Calculated properties

| compound | system | functional | computed smallest direct gap [eV] |
|---|---|---|---|
| urea phase IV (CH4N2O) | P = 1 GPa | PBEsol+D3(BJ) | 5.340 |